{"formula": "interstitial fluorine in the asymmetric Σ75 52.2° grain boundary (3 -4 0)/(2 -11 10) of body-centred cubic molybdenum", "case": "site at rank 117 of 129 in descending stability according to a machine-learned interatomic potential, solute atoms per area 0.67 nm⁻²", "xc": "r²SCAN", "remark": "not checked against measurements", "energy change on moving the solute from its most stable site in bulk Mo to this site (negative if bound) [eV]": -0.27}
{"formula": "H-decorated O vacancy close to the interface of GeO2 on Ge(001)", "case": "0.4 Å from interface 1 on the amorphous GeO2 side", "xc": "r²SCAN", "remark": "one site in one model; the passivant doesn't stay bonded at the defect; this method missed its lab check", "O-H bond distance, charge state -1 [Å]": 0.982, "harmonic O–H stretching wavenumber in charge state -1 [cm^-1]": 3384, "anharmonic ν̃(O–H) stretch, charge state -1 [cm^-1]": 3088, "harmonic O–deuterium stretch wavenumber, q = -1 [cm^-1]": 2464, "anharmonic O-D stretch wavenumber at charge state -1 [cm^-1]": 2309}
{"formula": "V_O defect in the interface region of a-HfO2 on a-SiO2", "case": "2.0 Å from interface 1 on the amorphous HfO2 side", "xc": "HISS", "remark": "one site in one model; the same calculation in HSE06 missed its lab check", "0/-1 trap level above the valence band edge of amorphous HfO2 [eV]": 5.36}
{"formula": "ZnO (space group P63mc) doped with 2.6×10²¹ cm⁻³ Mo (6.25% of the Zn sublattice)", "case": "periodic neutral doping, host r2SCAN lattice, single mirror plane at the site, without spin-orbit coupling", "xc": "TASK on r2SCAN geometries", "remark": "not checked against measurements; another form is close in energy, and other methods may prefer it; dopant states pin the Fermi level, so the carrier count is an estimate", "theoretical average energy of the lowest majority-spin dopant band in the gap above the VB edge [eV]": 1.39, "theoretical lower edge of the lowest majority-spin in-gap impurity band relative to the VBM [eV]": 1.36, "theoretical top of the lowest majority-spin impurity band in the gap above the valence band edge [eV]": 1.46, "occupation of the lowest in-gap majority-spin impurity band [%]": 100, "percentage of the lowest majority-spin impurity band in the gap residing on Mo [%]": 76, "Mo-neighbor weight of the lowest impurity band in the majority-spin gap [%]": 15}